Simulation summary

crystal  symmetry  system  experiment  theory  remark  net spin moment [μB per atom]
Co<sub>3</sub>FeB<sub>4</sub>  Pm  -1.5% uniaxial strain along [010]  -  OFR2  -  0.12
Ni<sub>2</sub>GeO<sub>4</sub> (nickel germanate)  Fd-3m  at 2.5 GPa  -  TASK  -  0.57
Fe<sub>4</sub>CoPd  P4/mmm  -  -  WC  -  2.14
VHfSeTe<sub>3</sub>  Pm  on the lattice of HfNbSeTe3  -  PBEsol  -  0.23
PtCoLaSi<sub>2</sub>  P4/nmm  on the lattice of LaIrPtSi2  -  PBEsol  -  0.08
Zn2Fe3Ge  R-3m  on the lattice of Mg2Fe3Ge  -  PBEsol  -  1.02
PbFeBa<sub>2</sub>O<sub>6</sub>  Fm-3m  at 6 GPa  -  LAK  not the ground state  0.40
MgMn<sub>2</sub>O<sub>4</sub> (magnesium manganite)  Fd-3m  on the lattice of MgNi2O4  unstrained MgMn2O4 (phase not stated): saturation moment per atom 0.029 μB (4.2 K, approximate)  LDA  -  0.57